{"compound": "Pd9PtBi2", "space_group": "P4/mmm", "method": "r²SCAN", "field gradient Vzz (Pt) [×10²¹ V/m²]": -11.2, "field gradient's asymmetry (Pt)": 0.00}
{"compound": "Ba4MgZn", "space_group": "P4/mmm, tetragonal", "method": "r²SCAN", "field gradient Vzz (Mg) [×10²¹ V/m²]": 0.15, "quadrupole coupling size (Mg) [MHz]": 0.705, "highest NQR line (Mg) [MHz]": 0.211, "field gradient Vzz (Zn) [×10²¹ V/m²]": 1.21, "quadrupole coupling size (Zn) [MHz]": 3.56, "highest NQR line (Zn) [MHz]": 1.07}
{"compound": "FeCoPt2", "space_group": "P4/mmm, tetragonal", "method": "r²SCAN", "field gradient Vzz (Pt) [×10²¹ V/m²]": 7.51, "field gradient's asymmetry (Pt)": 0.10}
{"compound": "Sc3AuC2", "space_group": "P63/mmc, hexagonal", "method": "r²SCAN", "field gradient Vzz (Au) [×10²¹ V/m²]": 17.5, "field gradient's asymmetry (Au)": 0.00, "quadrupole coupling size (Au) [MHz]": 231, "highest NQR line (Au) [MHz]": 116}
{"compound": "La4IrPd2", "space_group": "C2/m, monoclinic", "method": "r²SCAN", "field gradient Vzz (Ir) [×10²¹ V/m²]": -11.7, "field gradient's asymmetry (Ir)": 0.35, "quadrupole coupling size (Ir) [MHz]": 231, "highest NQR line (Ir) [MHz]": 118}
{"compound": "IrHCl6", "space_group": "C2/m", "method": "r2SCAN+rVV10", "field gradient Vzz (Ir) [×10²¹ V/m²]": -18.5, "field gradient's asymmetry (Ir)": 0.71, "quadrupole coupling size (Ir) [MHz]": 365, "highest NQR line (Ir) [MHz]": 197}
{"compound": "Ag2Au2Zn7", "space_group": "C2/m", "method": "r²SCAN", "field gradient Vzz (Au) [×10²¹ V/m²]": 8.33, "field gradient's asymmetry (Au)": 0.13, "quadrupole coupling size (Au) [MHz]": 110, "highest NQR line (Au) [MHz]": 55.3}
{"compound": "CrPtB", "space_group": "Cmcm, orthorhombic", "method": "r²SCAN", "field gradient Vzz (Pt) [×10²¹ V/m²]": -4.04, "field gradient's asymmetry (Pt)": 0.53}
{"compound": "NaOsAsO6", "space_group": "C2, monoclinic", "method": "r²SCAN", "field gradient Vzz (Os) [×10²¹ V/m²]": -16.6, "field gradient's asymmetry (Os)": 0.19, "quadrupole coupling size (Os) [MHz]": 345, "highest NQR line (Os) [MHz]": 173}
{"compound": "Sr2CmOsO6", "space_group": "P21/c", "method": "r²SCAN", "field gradient Vzz (Os) [×10²¹ V/m²]": 1.57, "field gradient's asymmetry (Os)": 0.48}
{"compound": "Sc4Pt2Al", "space_group": "R-3m, rhombohedral", "method": "r²SCAN", "field gradient Vzz (Pt) [×10²¹ V/m²]": -1.42, "field gradient's asymmetry (Pt)": 0.00}
{"compound": "pyrochlore Lu2Ir2O7", "method": "r²SCAN", "field gradient Vzz (Ir) [×10²¹ V/m²]": -9.46, "field gradient's asymmetry (Ir)": 0.00}